{"compound": "Bi₂Se₂Te", "space_group": "No. 160", "method": "PBEsol+D3", "remark": "doubtful: it includes the strain energy of another functional's geometry", "formation energy from the elements [eV/atom]": -0.31, "experiment": "Bi2Se2Te (R-3m): formation enthalpy = -128 kJ/mol"}
{"compound": "MnRuVZn", "space_group": "No. 216", "method": "DFT-PBEsol", "remark": "doubtful", "formation energy from the elements [eV/atom]": -0.11}
{"compound": "In3Bi3TeSe5", "space_group": "Cm", "method": "DFT-r2SCAN", "formation energy from the elements [eV/atom]": -0.37}
{"compound": "Mo₃ReSn₄W₄", "space_group": "No. 38", "method": "DFT-HSE06", "remark": "doubtful: it includes the strain energy of another functional's geometry", "formation energy from the elements [eV/atom]": 0.04}